Calculated properties

crystal; space group; system; functional; result
orthorhombic GeSi2O6; No. 21; biaxial ε∥ = -1.5%, (001) plane; rigid-ion Morse (force field); "E(ε) − E(0) 2.772 meV atom⁻¹; average in-plane normal stress (+ tensile, − compressive) -2.000 GPa"
monoclinic ZrHf3Si4; No. 6; biaxial ε∥ = +2.4%, (001) plane; GGA-PBEsol; electronic density of states near the Fermi level (within about 0.2 eV) 0.245 states/eV per atom